Calculated properties

1. Sc$_{6}$Pd$_{2}$In (Immm, orthorhombic): DFT (r2SCAN) average net Bader charge per Sc atom 1.19 e, average net Bader charge per Pd atom -2.37 e, average net Bader charge per In atom -2.37 e
2. Rb$_{3}$Bi$_{3}$SnS$_{8}$ (R-3m, rhombohedral): hybrid DFT (HSE06) calculated minimum direct energy gap 2.47 eV, calculated E$_{gap}$ with SO coupling 1.73 eV, calculated min. direct gap (incl. SOC) 2.25 eV
3. Sc$_{2}$RuRh (P4/mmm, tetragonal): DFT (r2SCAN) spectral position of the reflectivity minimum 430 nm, reflectance at the dip 37 %
4. MgZrZn$_{2}$ (P4/mmm, tetragonal): DFT (r2SCAN) shortest Mg–Zn bond length 2.81 Å, shortest Zr–Zn bond length 2.91 Å
5. La2Pd2GeP (P-6m2): DFT (r2SCAN) ħω_p 3.15 eV, √⟨v_F²⟩ 4.02 ×10⁵ m/s, λ × ρ$_{0}$ 25.9 ×10⁻¹⁶ Ω m², lowest free-carrier plasma energy 1.15 eV, largest principal value of ω$_{p}$ 3.77 eV, resistivity scaling figure of merit ρλ for the best axis 19.9 ×10⁻¹⁶ Ω m²
6. LaMnAl$_{4}$ (Cmcm, orthorhombic): DFT (r2SCAN) La 5d PDOS at E$_{F}$ (states/eV/La atom) 0.52, La 4f PDOS at E$_{F}$ (states/eV/La atom) 0.12, Mn 3d PDOS at E$_{F}$ (states/eV/Mn atom) 0.75, Al 3p PDOS at E$_{F}$ (states/eV/Al atom) 0.28
7. strontium amide (Sr(NH$_{2}$)$_{2}$) (I4$_{1}$/amd, tetragonal): DFT (r2SCAN) energy spacing of the two uppermost valence bands 0.00 eV
8. TiW5 (Cmmm): DFT (r2SCAN) d$_{NN}$(W–W) 2.70 Å, shortest Ti–W bond length 2.74 Å
9. Y$_{2}$Ru (I4/mcm, tetragonal): DFT (r2SCAN) CIELAB lightness L* 78, color coordinate a* -5, yellowness (b*) -1, C*$_{ab}$ 5
10. CsAlSe$_{2}$ (C2/c, monoclinic): hybrid DFT (HSE06) calculated minimum direct energy gap 3.91 eV, calculated E$_{gap}$ with SO coupling 3.88 eV
11. Sr$_{2}$Au$_{4}$Ga$_{3}$Sn (P-4m2, tetragonal): DFT (r2SCAN) tin 5s occupation number per atom 1.5, tin 5s band centre (filled states only, Fermi level at zero) -7.50 eV, tin 5p occupation number per atom 3.0, tin 5p band centre (filled states only, Fermi level at zero) -3.21 eV
12. Pd4Au3Sb (I4/mmm): DFT (r2SCAN) shortest Pd–Au bond length 2.78 Å, shortest Pd–Sb bond length 2.78 Å
13. La$_{3}$RuSb (Pnma, orthorhombic): r2SCAN+rVV10 La 5d PDOS at E$_{F}$ (states/eV/La atom) 0.73, La 4f PDOS at E$_{F}$ (states/eV/La atom) 0.059, Ru 4d PDOS at E$_{F}$ (states/eV/Ru atom) 0.18, Sb 5s PDOS at E$_{F}$ (states/eV/Sb atom) 0.016, Sb 5p PDOS at E$_{F}$ (states/eV/Sb atom) 0.12
14. Ba$_{3}$ScIn$_{4}$ (P4/mmm, tetragonal): DFT (r2SCAN) intensity reflection coefficient at 450 nm 48 %, intensity reflection coefficient at 550 nm 53 %, intensity reflection coefficient at 633 nm 59 %, intensity reflection coefficient at 650 nm 61 %
15. BaTiSiO5 (C2/c): DFT (r2SCAN) unsigned quadrupole coupling constant (QCC) of Ti 66.1 MHz, highest zero-field quadrupole resonance frequency of the Ti nuclei 13.6 MHz, principal component of the electric field gradient at the silicon site -0.70 ×10²¹ V/m², (V$_{xx}$ − V$_{yy}$)/V$_{zz}$ at the Si site 0.50
16. CaNiRuB$_{2}$ (I-4m2, tetragonal): DFT (r2SCAN) average interband ε₂ between 800 and 2500 nm 30